Computed values

- AgSiZr2 in P4/mmm: LDA volume per atom 18 Å3/atom
- ordered MgLaAgSi1.5Ge0.5 in C2: r2SCAN volume per atom 21 Å3/atom
- GaInLu2N5Sc in Imm2: PBEsol volume per atom 12 Å3/atom
- CsLiZnTe2 in I-4m2: PET-OMAD-S (machine-learned potential) volume per atom 30 Å3/atom
- PdPtTi6 in Pm-3: PBEsol volume per atom 16 Å3/atom
- Ca4PBiBr2 in P2/m: PBEsol volume per atom 29 Å3/atom
- ordered Si0.5Ge0.3Sn0.2 in R3m, at 1 gigapascals: GFN1-xTB (tight binding) volume per atom 24 Å3/atom
- MgNiP in P63/mmc: SevenNet-l3i5 (machine-learned potential) volume per atom 15 Å3/atom